Simulation summary

Formula, Space group, System, Functional, Result
orthorhombic Fe-Co-Pt compound FeCo₅Pt₆, "Cmmm, orthorhombic", "+3% equibiaxial strain in (001), other strain components zero", PBE, mean distance to the nearest neighbour 2.693 Å; shortest distance from Pt to its first shell of neighbours 2.693 Å; longest distance from Pt to its first shell of neighbours 2.794 Å
MgGeSe₃, -, "atomically thin sheet, keeping the CdGeSe₃ lattice", PBEsol, mean distance to the nearest neighbour 2.596 Å; height between the outermost atoms 6.414 Å; mean distance from the Mg site to its 6 nearest neighbours 2.739 Å
HInO2, Pmn21, "+3% uniaxial strain along [001], other dimensions held", PBEsol, mean distance to the nearest neighbour 1.440 Å; shortest distance from O to its first shell of neighbours 1.068 Å; longest distance from O to its first shell of neighbours 1.465 Å
hexagonal ordered GaTe₀.₅Se₀.₅, "P-6m2, hexagonal", -3% axial strain along [1-100] at fixed cross-section, PBE+D3(BJ), mean distance to the nearest neighbour 2.494 Å; shortest distance from Te to its first shell of neighbours 2.615 Å; longest distance from Te to its first shell of neighbours 2.626 Å
In3AlGa2Se6, -, "sheet, +2.4% biaxial strain in its plane", PBEsol, mean distance to the nearest neighbour 2.567 Å; height between the outermost atoms 5.015 Å; shortest distance from Se to its first shell of neighbours 2.492 Å; longest distance from Se to its first shell of neighbours 2.648 Å
B2 AlCo, "Pm-3m, cubic", +4.5% axial strain along [111] at fixed cross-section, PBEsol, mean distance to the nearest neighbour 2.457 Å; shortest distance from Al to its first shell of neighbours 2.457 Å; longest distance from Al to its first shell of neighbours 2.555 Å
H12CuGeN2O6, P-1, on the lattice of H12CuSnN2O6, r²SCAN+D3(BJ), mean distance to the nearest neighbour 1.082 Å; mean distance from the Ge site to its 6 nearest neighbours 1.914 Å
tetragonal In₃AsSb₂, "I-4m2, tetragonal", "+2.25% equibiaxial strain in (001), other strain components zero", PBEsol, mean distance to the nearest neighbour 2.786 Å; shortest distance from As to its first shell of neighbours 2.727 Å; longest distance from As to its first shell of neighbours 2.727 Å
indium telluride (In₂Te₃), -, "atomically thin sheet, strained +2% along both in-plane axes", PBEsol, mean distance to the nearest neighbour 2.923 Å; height between the outermost atoms 6.878 Å; shortest distance from Te to its first shell of neighbours 2.869 Å; longest distance from Te to its first shell of neighbours 3.140 Å
molybdenum rhenium selenide (MoReSe₄), -, "atomically thin sheet, keeping the MoReS₄ lattice", PBEsol, mean distance to the nearest neighbour 2.497 Å; height between the outermost atoms 3.679 Å; mean distance from the Se site to its 3 nearest neighbours 2.513 Å
orthorhombic magnesium hafnium oxide (Mg₃Hf₂O₇), "Cmc2₁, orthorhombic", keeping the Mg₃Ti₂O₇ lattice, PBEsol, mean distance to the nearest neighbour 1.959 Å; mean distance from the Hf site to its 6 nearest neighbours 2.032 Å
BiSb3Te6, R3m, "+4.5% biaxial strain in the (010) plane, other dimensions held", PBE+D3(BJ), mean distance to the nearest neighbour 3.074 Å; shortest distance from Bi to its first shell of neighbours 3.079 Å; longest distance from Bi to its first shell of neighbours 3.295 Å
cubic scandium yttrium nitride (Sc₃YN), "Pm-3m, cubic", keeping the Sc₃InN lattice, PBE, mean distance to the nearest neighbour 2.422 Å; mean distance from the Y site to its 12 nearest neighbours 3.163 Å
Ca2Pb3SnSb2, P-4m2, +2.25% shear strain between [110] and [001], PBE, mean distance to the nearest neighbour 3.394 Å; shortest distance from Sn to its first shell of neighbours 3.380 Å; longest distance from Sn to its first shell of neighbours 3.510 Å
ordered ReS₀.₅Se₁.₅, -, atomically thin sheet, r2SCAN, mean distance to the nearest neighbour 2.445 Å; height between the outermost atoms 3.498 Å; lattice constant a 3.125 Å; lattice constant b 5.900 Å; mean distance from the Re site to its 6 nearest neighbours 2.504 Å
InAlO3, -, "sheet, on the lattice of GaAlO3", PBEsol, mean distance to the nearest neighbour 1.941 Å; height between the outermost atoms 4.961 Å; mean distance from the In site to its 4 nearest neighbours 2.017 Å